* GaAl5P3As3 [#1], Se dopant on an As site (site 2 of 3), substitution level 1/6: rSCAN (remark: doubtful: it includes the strain energy of another functional's geometry) substitution energy 0.57 eV
* Cs2AuCuO2 [C2/m], (010) surface, 5.8 Å film: r2SCAN ionization energy 2.00 eV
* beryllium chloride [#164], nanosheet, 1L: rSCAN ionization energy 8.04 eV
* TaWTe4 [#187], neutral vacant Te site (next to 3 W), 24-atom supercell, referenced to the pure elements: r²SCAN+rVV10 (remark: doubtful: it includes the strain energy of another functional's geometry) defect formation energy 3.36 eV
* Ti2CoCu [P21/m], (010) surface, 4.5 Å film: LDA work function 4.00 eV
* ordered BiSbSe0.5Te2.5 [#6], nanosheet, 2-layer stack: LDA (remark: doubtful) electron affinity 4.56 eV
* Y2HfGeO7 [#8], (010)-oriented surface, 4.6 Å thick: TPSS electron affinity 1.53 eV
* NiCu2, (010) film, about 7 Å thick, with Au for the outermost Cu: PBE mean distance to the nearest neighbour 2.483 Å, height between the outermost atoms 5.994 Å, distance from a replaced site to the nearest atom of the rest of the film 2.469 Å
* BaPbHfZrO6 [#47]: PBE (remark: doubtful: it includes the strain energy of another functional's geometry) energy of formation -3.00 eV/atom
* HfPtS2Se2 [Imm2], (110) surface, 5.3 Å film: HSE06+D3(BJ)-ATM theoretical smallest direct gap 0.916 eV
* pyrite-type germanium dioxide, (001)-oriented surface, 7.1 Å thick: PBEsol+D3 electron affinity 6.48 eV
* ZrTiN2 [P-6m2], Hf substituting for Ti, 11.1% Hf: PBEsol density of states within about 0.4 eV of the Fermi level 0.295 states/eV per atom
* TiNbO4 [#119], (100)-oriented surface, 7.8 Å thick: HSEsol theoretical band gap 0.00 eV
* InAs, (001) film, about 14 Å thick: PBE density of states within about 0.2 eV of the Fermi level 0.643 states/eV per atom
* Sb2Se3 [Pnma], sheet, 3 layers: LDA electron affinity 4.34 eV; vs measured: Sb2Se3 (Pnma): electron affinity = 4.15 eV
* Hf2CN [#123], (110)-oriented surface, 4.6 Å thick: PBE mean distance to the nearest neighbour 2.207 Å, distance between the film's outermost nuclei 2.386 Å, shortest distance between two atoms 2.161 Å
* LiP5 [Pna21], Ge substituting for P (site 5 of 5), 1 in 20: mBJ net spin moment of the cell 1 μB, largest spin moment on one atom 0.309 μB
* L21 LuAu2In, Pb dopant on an In site, substitution level 1/8: PBEsol density of states within about 0.4 eV of the Fermi level 0.348 states/eV per atom
* Mo3Se2S4 [#1]: PBE+D3(BJ) energy of formation -0.90 eV/atom
* CdZn2S3 [#156], neutral vacant S site (next to 3 Cd and 1 Zn), calculated in a cell of 24 atoms: r2SCAN mean outward shift of the defect site's first shell of neighbours -0.258 Å, largest shift of a host atom 0.490 Å
* trigonal lithium niobate, neutral Nb antisite on the Li site, 40-atom supercell, referenced to the pure elements: PBE defect formation energy 2.47 eV
* WMoTe4 [P-6m2], Sc substituting for Mo, 1 in 4: rev-vdW-DF2 (remark: doubtful) substitution energy -0.42 eV
* CrB-type calcium monosilicide, Ga dopant on a Si site, doped with 25% gallium: SCAN density of states within about 0.4 eV of the Fermi level 0.288 states/eV per atom
* Hf2ZrScSi2Ge2 [#6]: SevenNet-l3i5 (machine-learned potential) energy of mixing from HfZrSiGe and HfScSiGe in the Pmn21 structure 1.510 meV/atom